DFT results

* fluorinated monoclinic HfO₂ (001) bearing 7.6 bridge-bonded F/nm², then modified by 0.9/nm² substitutions of 2 F for an O, recoil ejection of HfF from the surface, outward-normal kick to the whole HfF group incl. shared ligands, 5 Hf-O, 1 Hf-F and 1 F-Hf bonds to the surface, Hf 2.23 Å below the highest atom, 1.06 nm² cell, 0 K: r²SCAN (remark: not checked against measurements) unrelaxed removal energy of neutral HfF (all atoms fixed) 21.77 eV
* monoclinic ZrO₂(1̄11), initially bare, with O replaced by 2 Cl at 0.8 per nm², recoil ejection of Cl from the surface, chlorine at a depth of 0.16 Å from the slab's highest atom, attached through 2 Cl–Zr bonds, recoiling perpendicularly outward, 0 K, 1.33 nm² cell: RPBE on r2SCAN geometries (remark: not checked against measurements) frozen-geometry removal energy E_rem of neutral Cl 4.97 eV
* bare tetragonal SrTiO3(001), SrO-ended, recoil ejection of O from the surface, kick along the outward normal to the O atom, which has 1 O-Ti and 4 O-Sr bonds to the surface and is outermost, 1.21 nm² cell at 0 K: r²SCAN (remark: not checked against measurements) frozen-geometry removal energy E_rem of neutral O 8.69 eV
* initially bare TiN(100), then modified (added Cl: 8.4 per nm²), recoil ejection of TiCl from the surface, kick along the outward normal to the group TiCl as a whole, which has 5 Ti-N bonds to the surface and whose Ti lies 2.21 Å below the highest atom, 0.71 nm² cell at 0 K: r²SCAN (remark: not checked against measurements) unrelaxed removal energy of neutral TiCl (all atoms fixed) 7.90 eV
* I-substituted H:Si(100)-(2×1) (0.8 I/nm² replacing H, originally one H per dimer atom), recoil ejection of SiI from the surface, whole SiI group kicked along the outward surface normal, 3 Si–Si bonds to the surface, group's Si atom 2.29 Å below the topmost atom, 1.18 nm² cell, 0 K: r2SCAN+rVV10 on r2SCAN geometries (remark: the same calculation in r2SCAN missed its lab check on differences between elements' cohesive energies) unrelaxed removal energy of neutral SiI (all atoms fixed) 6.69 eV
* (110) surface of copper, initially bare, with 5.6 sulfur atoms added per square nanometer, recoil ejection of S from the surface, 0.72 nm² slab at 0 K, outermost S launched along the outward normal, 5 bonds to substrate Cu: PBEsol on r2SCAN geometries (remark: the same calculation in r2SCAN missed its lab check on differences between elements' cohesive energies) frozen-geometry removal energy E_rem of neutral S 5.44 eV
* fluorinated bixbyite In₂O₃(111), 3.4 bridge-bonded F per nm², recoil ejection of O from the surface, θ = 25° from the outward normal, φ random over open azimuths, O with 3 O-In surface bonds sitting 0.63 Å beneath the highest atom, 1.78 nm² cell, T = 0 K: HSE06 on r2SCAN geometries (remark: not checked against measurements) frozen-geometry removal energy E_rem of neutral O 6.05 eV
* initially bare MgO(100), then modified (O replaced by 2 F: 11.4 per nm²), recoil ejection of Mg from the surface, kick along the outward normal to the Mg atom, which has 5 Mg-F bonds to the surface and lies 0.45 Å below the highest atom, 1.41 nm² cell at 0 K: RPBE on r2SCAN geometries (remark: not checked against measurements) frozen-geometry removal energy E_rem of neutral Mg 11.81 eV
* α-quartz SiO₂(0001) (9.7 geminal Si–OH per nm²) modified with HCl at 4.2 nm⁻², recoil ejection of H2O from the surface, surface-normal impulse toward the vacuum on all of H₂O, linked to the slab by 1 O–Si bond, its O located 3.30 Å below the uppermost atom, 1.44 nm² cell at 0 K: HSE06 on r2SCAN geometries (remark: not checked against measurements) unrelaxed removal energy of neutral H₂O (all atoms fixed) 4.42 eV
* GaAs(110), with one OH on each top Ga and one H on each top As, recoil ejection of AsH from the surface, kick along the outward normal to the group AsH as a whole, which has 3 As-Ga bonds to the surface and whose As lies 2.08 Å below the highest atom, 1.35 nm² cell at 0 K: RPBE on r2SCAN geometries (remark: not checked against measurements) unrelaxed removal energy of neutral AsH (all atoms fixed) 4.35 eV
* GaN(101̄0) with one OH on each top Ga and one H on each top N, recoil ejection of NH from the surface, outward momentum normal to the surface imparted to the entire NH moiety, attached via 3 N–Ga bonds with its N lying 2.22 Å beneath the topmost atom, 0.99 nm² simulation cell, 0 K: PBEsol on r2SCAN geometries (remark: not checked against measurements) unrelaxed removal energy of neutral NH (all atoms fixed) 6.90 eV
* initially bare Mo(100), then modified (added Cl: 2.5 per nm²), recoil ejection of Cl from the surface, kick along the outward normal to the Cl atom, which has 2 Cl-Mo bonds to the surface and is outermost, 0.79 nm² cell at 0 K: r²SCAN (remark: this method missed its lab check on differences between elements' cohesive energies) frozen-geometry removal energy E_rem of neutral Cl 4.70 eV
* clean GaP(110), recoil ejection of P from the surface, phosphorus at a depth of 2.13 Å from the slab's highest atom, attached through 4 P–Ga bonds, recoiling perpendicularly outward, 0 K, 1.25 nm² cell: r²SCAN (remark: not checked against measurements) frozen-geometry removal energy E_rem of neutral P 7.21 eV
* fluorinated α-Al2O3(0001), with 15.3 bridging F per nm², then modified (O replaced by 2 F: 4.4 per nm²), recoil ejection of AlF from the surface, AlF kicked as a unit along the outward surface normal, shared ligands included, bound by 5 Al-F and 1 F-Al bonds, Al 1.17 Å below the topmost atom, 1.37 nm² supercell, T = 0 K: r²SCAN (remark: not checked against measurements) unrelaxed removal energy of neutral AlF (all atoms fixed) 15.30 eV
* bare cubic TaN(100), recoil ejection of N from the surface, 50° off-normal (outward) kick at a random open azimuth on the outermost N atom, 5-fold N-Ta bonded to the surface, 0.77 nm² surface cell at 0 K: PBEsol on r2SCAN geometries (remark: not checked against measurements) frozen-geometry removal energy E_rem of neutral N 8.16 eV
* fluorinated rutile GeO2(110), with 5.6 terminal F and 5.6 bridging F per nm², recoil ejection of F from the surface, kick along the outward normal to the F atom, which has 1 F-Ge bond to the surface and is outermost, 1.07 nm² cell at 0 K: r²SCAN (remark: not checked against measurements) frozen-geometry removal energy E_rem of neutral F 4.95 eV
* (111) surface of aluminum, initially bare, with 3.6 fluorine atoms added per square nanometer, recoil ejection of F from the surface, momentum imparted along the outward normal to the topmost atom, F, held to the surface by 1 F-Al bond, 0.83 nm² surface cell at 0 K: RPBE on r2SCAN geometries (remark: the same calculation in r2SCAN missed its lab check on differences between elements' cohesive energies) frozen-geometry removal energy E_rem of neutral F 6.25 eV
* reconstructed β-Ga₂O₃(010) without any termination, recoil ejection of Ga from the surface, θ = 50° from the outward normal, φ random over open azimuths, Ga with 4 Ga-O surface bonds sitting 0.29 Å beneath the highest atom, 1.37 nm² cell, T = 0 K: r²SCAN (remark: not checked against measurements) frozen-geometry removal energy E_rem of neutral Ga 11.19 eV
* amorphous Si2N2O with 1.7 NH2, 3.4 OH and 3.4 NH per nm², recoil ejection of H from the surface, kick along the outward normal to the H atom, which has 1 H-O bond to the surface and lies 1.06 Å below the highest atom, 1.18 nm² cell at 0 K: PBEsol on r2SCAN geometries (remark: not checked against measurements; a learned potential made the glass) frozen-geometry removal energy E_rem of neutral H 5.37 eV
* initially bare amorphous InGaZnO4, then modified (added HF: 3.4 per nm²), recoil ejection of InF from the surface, kick along the outward normal to the group InF as a whole, which has 4 In-O bonds to the surface and whose In lies 1.92 Å below the highest atom, 1.16 nm² cell at 0 K: RPBE on r2SCAN geometries (remark: not checked against measurements; a learned potential made the glass) unrelaxed removal energy of neutral InF (all atoms fixed) 5.97 eV
* initially bare Pt(111), then modified (added Cl: 1.2 per nm²), recoil ejection of Cl from the surface, kick along the outward normal to the Cl atom, which has 3 Cl-Pt bonds to the surface and is outermost, 0.80 nm² cell at 0 K: PBEsol on r2SCAN geometries (remark: the same calculation in r2SCAN missed its lab check on differences between elements' cohesive energies) frozen-geometry removal energy E_rem of neutral Cl 3.40 eV
* oxygen-modified β-Si₃N₄(101̄0) (formerly bare, 2 N substituted by 3 O, 0.8 per nm²), recoil ejection of O from the surface, 1.32 nm² slab at 0 K, outermost O launched along the outward normal, 2 bonds to substrate Si: HSE06 on r2SCAN geometries (remark: not checked against measurements) frozen-geometry removal energy E_rem of neutral O 8.27 eV
* chlorinated rutile TiO2(110), with 2.6 terminal Cl and 2.6 bridging Cl per nm², recoil ejection of O from the surface, oxygen at a depth of 1.26 Å from the slab's highest atom, attached through 2 O–Ti bonds, recoiling perpendicularly outward, 0 K, 1.15 nm² cell: HSE06 on r2SCAN geometries (remark: not checked against measurements) frozen-geometry removal energy E_rem of neutral O 7.58 eV
* Ru(0001), with a quarter layer of O in hcp hollows (2×2), recoil ejection of Ru from the surface, kick along the outward normal to the Ru atom, which has 9 Ru-Ru bonds to the surface and lies 1.23 Å below the highest atom, 1.01 nm² cell at 0 K: r2SCAN+rVV10 on r2SCAN geometries (remark: the same calculation in r2SCAN missed its lab check on differences between elements' cohesive energies) frozen-geometry removal energy E_rem of neutral Ru 7.87 eV